Calculated properties

Pt2HfSe5Te (P3m1) by rVV10 → mean atomic volume 24.1 Å3/atom
monoclinic benzene (C6H6) (P21/c) by HSE06+D3 → electron effective mass 1.44 m_0